Simulation summary

Task: estimate the r2SCAN+rVV10 result for SnBi2Se4 [R-3m].
Answer: mean Bader charge (Bi) 1.08 e, mean Bader charge (Sn) 0.96 e and mean Bader charge (Se) -0.78 e

Task: estimate the hybrid DFT (HSE06) result for Zn3Ga2(SeO3)6 [P21/c].
Answer: calculated band gap 5.60 eV